{"formula": "rocksalt tin monoselenide", "sg": "Fm3̄m, #225", "case": "-4.5% axial strain along [111] at fixed cross-section", "xc": "DFT-LDA", "energy relative to the unstrained cell [meV/atom]": 14.70, "uniaxial stress, positive in tension [GPa]": -4.080}